Simulation summary

PBEsol on HSE06 geometries predicts that Ru_Al in 2H-AlN (charge -2, spin 3/2, about C3v symmetry, nucleus: Al with 4 N at 1.82 to 1.91 Å, 3.27 Å from the atom with the most spin, mean of 3 alike) has a ²⁷Al quadrupolar coupling constant of -5.33 MHz and a N↑ − N↓ in the atom's Voronoi cell of 0.012 electrons.